Calculated properties

According to r2SCAN ΔSCF on r2SCAN+rVV10 geometries, an O atom (bonded to W) of intact adsorbed WOCl4 on amorphous Al₂O₃ surface with OH at an areal density of 7.2 nm⁻² (coverage 0.90 per nm²) (remark: its lab check passed, but had no case like this; one small patch, and a learned potential made the glass; the surface is metastable, as it has a lower form; a bond of the surface opens) has an initial-state part of the O 1s shift (relative to the substrate's own line) of 1.76 eV.
At the HSE level, the C adatom defect in free-standing monolayer WS₂ (2H phase) (remark: the same atoms are lower as another defect; such sites, shapes and spins missed their lab check) shows a Bader charge of the C atom (charge +1) of -0.97 e, a distance from the C atom to its nearest neighbour, S (charge 0) of 1.63 Å, a height of the C atom above the sheet's outer atomic plane (charge 0) of 0.18 Å, a Bader charge of the C atom (charge 0) of -0.76 e, a net spin moment (charge -1) of 1 μB and a distance from the C atom to its nearest neighbour, S (charge -1) of 1.62 Å.
At the HSE level, a Hf atom (bonded to 6 O at 1.95 to 2.59 Å; 4.6 Å from the defect's centre; 1.7 Å into the amorphous HfO2 from the interface) at interstitial H (charge +1; 1.7 Å into the amorphous SiO2 from the interface) in a stack of amorphous SiO₂ capped with amorphous HfO₂ (remark: one small model of the interface) shows an intrinsic-atomic-orbital (IAO) charge of Hf (ground state) of 1.61 e.
At the GGA-PBEsol level, a 6-atom Bi cluster on Ti(0001) (lowest heaped or upright form) (remark: the program warned about an electronic state; the slab's magnetism may be an artefact) shows a shortest Bi-Bi distance within the cluster of 2.94 Å, a shortest distance to a surface Ti atom of 2.66 Å, a net Hirshfeld spin moment on the cluster of 0.0 μB and an adhesion energy against the free cluster frozen in this shape (positive if bound) of 9.35 eV.
At the LDA level, a parallel bilayer of WSi2N4 sliding from AbBcBbA BcCaCcB to AbBcBbA CaAbAaC stacking (sites lettered from the bottom, anions in capitals) (remark: not checked against measurements) shows an energy of a shear domain wall (Frenkel-Kontorova model) of 1.475 eV/nm, an energy of a tensile domain wall (Frenkel-Kontorova model) of 2.480 eV/nm and a width of a tensile domain wall (Frenkel-Kontorova model) of 13.46 nm.
According to ωB97M-V//PBE0-D3(BJ), the gas-phase reaction SiH(NMe2)3 + HF → SiF(NMe2)3 + H2 (remark: not checked against measurements; the barrier from the reactants' complex may be much higher) has an activation enthalpy at 298 K (one step, from separated reactants) of 102.5 kJ/mol, a Gibbs energy of activation at 298 K and 1 bar (one step, from separated reactants) of 148 kJ/mol, a Gibbs energy of activation at 500 K and 1 bar (one step, from separated reactants) of 178 kJ/mol and a Gibbs energy of activation at 700 K and 1 bar (one step, from separated reactants) of 207 kJ/mol.
At the TASK on r2SCAN+rVV10 geometries level, N-substituted 2H-MoS₂ (P63/mmc, 6.25% of the S sublattice, 2.3×10²¹ dopants/cm³) (bulk layered crystal, periodic array of neutral dopants, at the undoped r2SCAN+rVV10 lattice, no spin-orbit coupling) (remark: not checked against measurements; its carriers are neither clearly free nor bound; the valence band edge is ill-defined) shows a shift on doping of the lowest level into which the valence band edge splits of -0.446 eV, a spectral weight of the lowest level into which the valence band edge splits of 49 %, a shift on doping of the second-lowest level into which the valence band edge splits of 0.839 eV and a spectral weight of the second-lowest level into which the valence band edge splits of 43 %.
At the r2SCAN + harmonic transition-state theory level, regular bond between two germanium atoms near the Ge(001)/GeO₂ interface (1.1 Å into the Ge from interface 1, total charge +1, reaction: Ge-H-Ge → Ge-Ge + H on a nearby anion) (remark: one path at one site in one model; more than one step, with one saddle converged; only H's modes are counted; no tunnelling; not checked against measurements) shows a kinetic isotope effect on the forward rate, hydrogen over deuterium (at 125 °C) of 2.2 and a kinetic isotope effect on the forward rate, hydrogen over deuterium (at 400 °C) of 1.7.
At the r²SCAN level, interstitial H in amorphous Ga-Zn oxide (Ga:Zn = 2:1) (charge +1, as a hydroxyl whose O is bonded to Ga at 1.86 Å, Zn at 2.05 Å, with the next O 2.71 Å from H) (remark: a learned potential made the glass; this method's wavenumbers just missed their lab check) shows a harmonic O-H stretch wavenumber of 3794 cm-1, a O-H bond length of 0.964 Å and a Bader charge of H of 0.58 e.
According to r2SCAN-D4/SMD//B3LYP-D4, Si–O bond breaking by HF₂⁻(aq) in the Si(OH)₃-OB(OH)₂ cluster model of borosilicate glass (3 further explicit waters, etchant at 1 mol/L, an alternative to the lowest path found, associative path) (remark: this method missed its lab check) has a Gibbs energy barrier at 25 °C (largest rise from the reactants or any minimum reached first) of 32.0 kJ/mol.
At the PBEsol + dilute-defect thermodynamics level, CoSi2 (space group Fm-3m) (0.2 at.% excess Co) (remark: the same calculation in r2SCAN missed its lab check on diffusion in compounds) shows an effective activation energy at 300 °C of diffusion by the Co vacancy, formation plus migration of 3.86 eV, an effective activation energy at 300 °C of diffusion by the Si vacancy, formation plus migration of 3.95 eV, an effective activation energy at 300 °C of diffusion by the Si antisite-vacancy pair, formation plus migration of 4.89 eV, an effective activation energy at 300 °C of diffusion by the divacancy, formation plus migration of 4.31 eV, an effective activation energy at 300 °C of diffusion by the Co interstitial, formation plus migration of 2.54 eV and an effective activation energy at 300 °C of diffusion by the Si interstitial, formation plus migration of 4.26 eV.
According to r2SCAN+rVV10, phosphorus-doped 2H-MoSe₂ (P63/mmc) at a doping level of 5.0×10²⁰ atoms/cm³ (1.56% Se-site substitution) (bulk layered crystal, periodic array of neutral dopants, at the undoped r2SCAN+rVV10 lattice, site symmetry 3m) (remark: not checked against measurements) has a mean nearest-neighbor distance of P of 2.418 Å, a displacement of P from the lattice site of 0.14 Å, a magnetic moment per dopant of 0.10 μB and a mean nearest-neighbor distance of the replaced atom in the undoped host of 2.530 Å.
According to HSE, yttrium and germanium co-doped monoclinic Hf₀.₅Zr₀.₅O₂ (P21/c) on 6.25% and 3.12% of cation sites respectively, with 1.56% of O sites vacant for charge compensation (stress-free, one quasi-random Zr15Hf14Y2GeO63 cell) (remark: not checked against measurements) has a calculated band gap (counting any defect levels) of 5.39 eV.
At the ωB97M-V/SMD//B3LYP-D4 level, aq. HO₂⁻ oxidation of Si(SiH₃)₂(OH)-SiH₃ (Si-Si bond, Si cluster model) (4 further explicit waters, etchant at 1 mol/L, multistep oxidation) (remark: this method missed its lab check; the change with temperature is unreliable) shows a Gibbs energy barrier at 80 °C (largest rise from the reactants or any minimum reached first) of 36.0 kJ/mol and a log10 of the Eyring rate per bond in s⁻¹ (80 °C, 1 mol/L of etchant) of 7.5.
According to PBEsol ΔSCF on r2SCAN+rVV10 geometries, a C atom (bonded to 3 H and C; one of 3 alike) of intact adsorbed AlEt3 on 4H-SiC(0001), with one OH on each top Si atom (coverage 1.02 per nm²) (remark: its lab check passed, but had no case like this; an idealized termination) has a core-level C 1s binding energy (from the vacuum level of the adsorbate-free surface, calibrated to one measured line) of 288.72 eV and a core-level C 1s binding-energy shift (relative to the substrate's own line) of 0.85 eV.
According to PBEsol on r2SCAN geometries, Ag migration by the vacancy mechanism in CuAl2 (space group I4/mcm) (on Al's site, paired with a vacancy of Al) (remark: not checked against measurements) has a solute-vacancy binding energy (positive if they attract) of 0.31 eV.
According to r²SCAN, the fcc Rh(111) / 7 atomic planes of Ta-terminated WC-type TaN(0001) / fcc Rh(111) junction (listed from the bottom up, matched at 16:13:16 surface cells, strained by up to 1%, each crystal's close-packed rows turned from the last one's by 14° then 14°, the two leads twinned) (remark: an idealized interface) has an interlayer spacing (between the lower Rh and the TaN) of 2.24 Å, a shortest Rh-N distance (between the lower Rh and the TaN) of 3.63 Å and a shortest Rh-Ta distance (between the lower Rh and the TaN) of 2.46 Å.
According to PBE0-D3(BJ)//ωB97X-D3(BJ), the gas-phase reaction HfCl4 + SiF(OH)(OSiH3)2 → Hf(OSiF(OSiH3)2)Cl3 + HCl (second reactant: a molecular model of a silanol beside a fluoride; surface modeled: silica) (remark: not checked against measurements; the saddle lies below the separated products; another of the model's groups binds in the highest saddle, which may lie too low) has an activation enthalpy at 298 K (from separated reactants, singlet path) of -14.0 kJ/mol.
According to r2SCAN+rVV10, RuO4 adsorbed on a full inhibitor layer of HCOOH (bound by HCOOH → CHO2* + ½ H2; 7.6 per nm²), less one molecule per cell, on clean Ru(0001) (1.57 nm² cell) (remark: not checked against measurements; the inhibitors move aside, over an unknown barrier) has a molecular adsorption energy (negative if bound) of -2.61 eV.
At the r2SCAN+rVV10 level, zinc-doped anatase TiO₂ (8 f.u. cell, 1 Ti → Zn, 1 additional Zn inserted interstitially) (lowest arrangement found, stress-free, space group P1) (remark: not checked against measurements) shows a mean bond length of Ti of 1.946 Å, a shortest bond of Ti of 1.784 Å, an effective coordination number of Ti of 5.7, a largest displacement of Ti from its ideal site of 0.21 Å, a mean bond length of Zn of 2.033 Å and a shortest bond of Zn of 1.982 Å.
At the binary-encounter-Bethe (BEB) theory on Hartree-Fock orbitals with an ωB97M-V threshold level, gaseous Ga(NEt2)3 (name: tris(diethylamido)gallium) (remark: not checked against measurements) shows a peak total electron-impact ionization cross section of 41.0 Å² and an electron energy at the peak of the ionization cross section of 77 eV.
According to r2SCAN-D4//ωB97X-D3(BJ), the gas-phase DEA reaction GaFBr₂ + e⁻ → GaFBr⁻ + Br (remark: not checked against measurements) has a thermochemical threshold energy at 0 K of 0.59 eV.
According to harmonic transition-state theory on RPBE//rev-vdW-DF2, the elementary step cyclo-CH(SiCl)CHCHCHCH* → (Cp)* + SiCl* on the Si termination of MnP-type RhSi(011) (lattice parameters b < a < c) has a log10 of the forward rate constant in s⁻¹ (200 °C) of 8.0, a log10 of the forward rate constant in s⁻¹ (300 °C) of 8.9, a log10 of the forward rate constant in s⁻¹ (400 °C) of 9.6 and a log10 of the backward rate constant in s⁻¹ (300 °C, per site at unit coverages) of 6.8.
According to DLPNO-CCSD(T)/CBS//B3LYP-D4 plus ωB97M-V/SMD solvation with no outer waters and a literature proton hydration energy, the acid dissociation [Si(C₆H₆O₇)(OH)₂(H₂O)] ⇌ [Si(C₆H₆O₇)(OH)₃]⁻ + H⁺ in water (ligand, in any protonation state: citrate) (remark: the same calculation in ωB97M-V/SMD missed its lab check; the method's mean absolute error on like measurements is 4.4 log units) has a pKa at 25 °C of 0.1.